According to ωB97M-V//ωB97X-D3(BJ), the gas-phase dissociation ZnMe(NCO) → ZnMe + NCO (remark: not checked against measurements) has a D_0 of 4.60 eV.
According to RPBE on rescaled r2SCAN geometries, a free-standing wire, 0.56 nm across and running along [001], of titanium disilicide (Fddd) (a shortest and c longest, Ti5Si10 per period, 15 atoms in total) (remark: this method missed its lab check on elements' work functions; partly reconstructed from the ideal cut; counted from a Fermi level inside its gap) has a work function Φ of 4.11 eV.
According to r2SCAN+rVV10, the reaction Si-Si + H2 → Si-H + H-Si of one molecule with one Si-Si bond in hydrogenated amorphous SiC with 42 atomic percent hydrogen (simulated as Si40C44H60) (attack on Si bonded to 3 C and 1 Si at one representative 2.41 Å bond, displacing Si bonded to 3 C and 1 Si at 100°, 104° and 118° to the breaking bond) (remark: not checked against measurements; the glass is a bond-switching model; other bonds change too; the molecule is no longer intact at the start) has a reactant complex energy with respect to the isolated molecule and the empty glass of 1.81 eV.
At the r2SCAN+rVV10 level, the reaction SiPh(OMe)3 → SiPh(OMe)2* + OMe* (SiPh(OMe)3 = trimethoxy(phenyl)silane) on clean TiN (100) facet (1.16 nm² periodic slab model) (remark: crowded by its periodic images) shows a transition-state Bader charge of the reacting Ti atom of 1.91 e, a transition-state Bader charge of the reacting Si atom of 3.16 e and a transition-state Bader charge of the reacting O atom of -1.21 e.
At the r2SCAN+rVV10 level, TiF4 adsorbed on Ru(0001), with a quarter layer of O in hcp hollows (2×2) (coverage 0.99 per nm², intact) (remark: a bond of the surface opens) shows a net atoms-in-molecules (Bader) charge on the adsorbate of -0.27 e and an adsorbate-induced work function change of 0.68 eV.
According to r2SCAN+rVV10, Sc/V co-doped tetragonal ZrO2 (P42/nmc) with 9.38% Sc and 9.38% V on the cation sites (stress-free, Zr26Sc3V3O64 SQS supercell, one configuration) (remark: the cell is held, and may deform if free) has an ω_eff of the polar phonons of 233 cm⁻¹.
At the optB88-vdW//r2SCAN+rVV10 level, bis(tert-butylimido)bis(dimethylamido)molybdenum adsorbed on pristine Cu(111) (1.48 nm² periodic slab model) (remark: not checked against measurements) shows an energy of molecular adsorption, with negative values meaning bound of -1.43 eV.
At the optB88-vdW//rev-vdW-DF2 level, decomposition of adsorbed CH3CH(C)OH to adsorbed CH3CHC and adsorbed OH on the Co(0001) surface (remark: not checked against measurements) shows a reaction energy relative to isolated adsorbed species, without coadsorbate interactions of -0.74 eV.
According to RPA@PBEsol on r2SCAN+rVV10 geometries, a monolayer of In2Se3 based on the α-In2Se3 structure (uniform polarization reversal at fixed lattice) (remark: not checked against measurements; not at this method's own saddle) has a switching barrier of 35.70 meV per 5-atom cell.
At the r2SCAN+rVV10 level, the band of the rock of CH3 bonded to N (the highest in wavenumber of 3 such; one mode per cell) at the reacting site after the step O-H* + SiMe2(NMe2)2 → O-SiMe2(NMe2)* + HNMe2 on hydroxylated monoclinic HfO2(-111) with terminal and bridging OH densities of 2.3 and 2.3 nm⁻² respectively (slab model with a cell area of 1.3 nm²) (remark: not checked against measurements; the product may have lower forms) shows an IR intensity per cell with the field normal to the surface of 2.0 km/mol.
According to CCSD(T)//PBE0-D3(BJ), the gas-phase reaction NO → N + O (remark: not checked against measurements) has an enthalpy change for the reaction at 298 K of 611.5 kJ/mol.
At the ωB97M-V//ωB97X-D3(BJ) level, the gas-phase ion-pair formation e⁻ + Si(tBu)Cl2 → SiCl2⁻ + tBu⁺ + e⁻ (remark: not checked against measurements) shows a thermochemical onset at 0 K of 7.09 eV.
According to CCSD(T)//ωB97X-D3(BJ), the gas-phase dissociation Si(vinyl)Cl → SiCl + C2H3 (remark: not checked against measurements) has a D_0 of 3.58 eV.
At the ωB97X-D3(BJ) level, the product complex of the gas-phase ligand exchange Pt(MeCp)(CH3)3 + AlI3 → Pt(MeCp)(CH3)2I + Al(CH3)I2 (multiplicity: singlet) shows a distance between the Pt and C atoms whose bond is broken in the reaction of 5.77 angstrom, a Mayer bond order of the reaction's scissile Pt–C bond of 0.00, a distance between the Al and I atoms whose bond is broken in the reaction of 2.65 angstrom, a Mayer bond order of the reaction's scissile Al–I bond of 0.66, a Pt–I distance (bond formed in the reaction) of 2.60 angstrom and a Mayer bond order of the Pt–I bond formed in the reaction of 0.62.
According to harmonic transition-state theory on rev-vdW-DF2, the reaction Ir(acac)(CO)2* → Ir(CH3C(O)CC(CH3)O)(CO)2* + H* on Ir(211) (acac: acetylacetonate) (remark: this method missed its lab check on barriers) has a log10(k1/s⁻¹), forward step, T = 200 °C of 4.2, a log10(k1/s⁻¹), forward step, T = 300 °C of 5.9, a log10(k1/s⁻¹), forward step, T = 400 °C of 7.1, a log10(k_rev/s⁻¹) at 300 °C, per site at unit coverages of 1.0 and a log10 of the reactive sticking coefficient at 300 °C of 0.0.
According to HISS, a near-interface Ga dangling bond backed by three N, Si3N4 on the polar faces of GaN (0.6 Å into the GaN from interface 1, the Ga face, (0001), of GaN against Si3N4, total charge 0, reaction: among the atoms of Ga-H + HF, a step that breaks Ga-H, Ga-F, Si-F and N-H and forms Ga-F and H-H) (remark: one path at one site in one model; a more direct path may be much lower; not checked against measurements) has a relative energy of the transition structure (zero: neutral passivated defect alone + gaseous HF) of 0.96 eV.